crystal & space group & case & theory & remark & result \\
\hline
β-Si$_3$N$_4$(0001) surface terminated with 6.0 NH$_2$ and 6.0 NH per nm² & - & band of the symmetric N-H stretch of weakly hydrogen-bonded NH2 bonded to Hf and Si (one mode per cell) at the reacting site before the step N-Hf(NH2)(NEtMe)2* + NH3 → N-Hf(NH2)2(NEtMe)* + HNEtMe (earlier: Hf(NEtMe)4 binds at N-H and loses NEtMe as HNEtMe, then NH3 replaces the grafted group's NEtMe with NH2, releasing HNEtMe), 1.5 nm² cell & rev-vdW-DF2 & not checked against measurements & infrared intensity (per cell, field normal to the surface) 0.1 km/mol \\
w-AlN & - & aluminum-site zinc adjacent to aluminum-site zinc (Zn$_{Al}$–Zn$_{Al}$), charge +1, spin 3/2, about Cs symmetry, nucleus: Al with 4 N at 1.87 to 1.91 Å, 1.91 Å from the atom with the most spin, mean of 2 alike, the higher in isotropic coupling's size of 2 such & HSE06 & the isotropic part lacks core polarization & isotropic ²⁷Al hyperfine coupling a -8.21 MHz; axial ²⁷Al hyperfine coupling b (A∥ = a + 2b) 0.42 MHz \\
amorphous Ga-Zn oxide (Ga:Zn = 1:1) & - & Zn atom (bonded to 4 O; 3.59 Å from the defect) at an O vacancy holding one H (charge -1; as H on metal; the missing O was bonded to 2 Ga and 1 Zn; nearest metals Zn at 1.7 Å, Ga at 1.7 Å, Ga at 2.1 Å, Zn at 3.4 Å and Ga at 3.5 Å) & LAK on r²SCAN geometries & such values missed their lab check; a learned potential made the glass; metals trap two of the electrons & quadrupole coupling C_Q of ⁶⁷Zn 34.2 MHz \\
indium impurity at the CSL Σ5 (310)[001] symmetric tilt boundary in fcc iridium & - & substituting on the most compressed Ir site, one solute atom per 0.94 nm² & r2SCAN & this method missed its lab check & segregation energy from a substitutional site in bulk Ir (negative if bound) -0.11 eV \\
Si dangling bond (backed by two Si and one O) with added CH3 near the interface of HfO2/SiO2 on Si(001) & - & 0.5 Å into the Si from interface 4, the lower (001) face of Si against SiO2 & HSE06 & one site in one model; the site was built around H, so may be tight; a lower structure may be missing; its depth differs with its charge; not checked against measurements & binding energy (positive if bound) relative to a free CH3 radical (charge 0 before and after) 3.44 eV; binding energy (positive if bound) relative to a free CH3 radical (Fermi level at the VBM of Si) 3.20 eV; binding energy (positive if bound) relative to a free CH3 radical (Fermi level at mid-gap of Si) 3.44 eV; binding energy (positive if bound) relative to a free CH3 radical (Fermi level at the CBM of Si) 3.41 eV \\
a-InZnO (In:Zn = 1:2) & - & Zn atom (bonded to 4 O; 2.77 Å from the defect) at interstitial H (charge -1; as a hydroxyl; nearest metals Zn at 2.5 Å, Zn at 2.6 Å, Zn at 2.7 Å, Zn at 2.8 Å and Zn at 2.9 Å) & LAK on r²SCAN geometries & such values missed their lab check; a learned potential made the glass; it may ionize in a larger cell; metals trap two of the electrons, and in HSE06 such forms are almost never as stable as charge +1; includes a lasting rearrangement of the glass & quadrupole coupling C_Q of ⁶⁷Zn 15.0 MHz \\
4H-SiC & No. 186 & carbon-site sulfur adjacent to the fluorine interstitial (S$_{C}$–F$_{i}$), in its lowest form at each charge & r2SCAN & not checked against measurements & relaxation volume (charge 0) 18.0 Å³; slope of the formation energy with tensile biaxial strain in the (001) plane (charge 0) -456 meV/%; slope of the formation energy with tensile strain under uniaxial stress along [100] (charge 0, minimum over orientations) -184 meV/%; slope of the formation energy with tensile strain under uniaxial stress along [100] (charge 0, maximum over orientations) -180 meV/% \\
dissociation of adsorbed SiF$_3$N(CH$_3$)$_2$ into adsorbed N(CH$_3$)$_2$ and SiF$_3$ on Si-terminated ZrSi$_2$(021) (lattice parameters c < a < b) & - & - & RPBE//rev-vdW-DF2 & DFT didn't follow the whole path; the reactant is unbound in this method, so this means little & activation barrier from the adsorbed reactant 1.03 eV \\
In-Ga-Zn oxide (amorphous, 4:1:1 metal atomic ratio) & - & In atom (bonded to 6 O; 3.07 Å from the defect) at an O vacancy (charge +2; the missing O was bonded to 4 In; nearest metals In at 2.2 Å, In at 2.5 Å, In at 2.5 Å, In at 2.6 Å and In at 3.1 Å) & r2SCAN & such values missed their lab check, which had only other elements; a learned potential made the glass & quadrupole coupling C_Q of ¹¹⁵In -154 MHz; field-gradient asymmetry η 0.65 \\
the gas-phase abstraction RhCl(CO)2 + GeH3 → Rh(CO)2 + GeH3Cl & - & - & ωB97X-D3(BJ) & - & Hirshfeld charge on the Rh in the first product 0.03 e; Ge-Cl distance (new bond in the second product) 2.15 Å; Ge-Cl Mayer bond order (new bond in the second product) 1.01; Hirshfeld charge on the Ge in the second product 0.33 e \\
NiAl bicrystal (CsCl structure type) with Al atoms replaced by Ta at its Σ9 (221)[1-10] symmetric tilt boundary & - & 1.35 solute atoms per nm² & r2SCAN & not checked against measurements; a lower structure may exist & segregation energy from the same sort of site in bulk NiAl (negative if bound) (most stable site) -0.79 eV \\
sublimation of 2 HgI$_2$(s) to Hg$_2$I$_4$(g) & - & layered structure, space group P42/nmc, 8 formula units per primitive cell & rev-vdW-DF2 & this method missed its lab check on differences between like compounds & change in zero-point energy on sublimation -1.3 kJ/mol \\